DFT results

Compound & Space group & Theory & Volume [Å³ per atom] \\
\hline
Tl2HgSnSe4 & I-42m & HSE06 & 29.3 \\